gaseous RuBr(CO)3⁺, singlet, cation of: bromotricarbonylruthenium / ωB97X-D3(BJ) / largest C–Ru–C bond angle 91 degrees